DFT results

VASP (PBEsol, Makov-Payne) predicts that the complex of one La impurity and an adjacent vacancy (CN = 4 vacant site) in polar-phase HfO2 with Δμ(O) = −4.5 eV has an adiabatic detrapping energy of the first captured electron of 1.50 eV, a photoionization energy of the first trapped electron of 2.65 eV and a U parameter of the defect centre of 0.301 eV.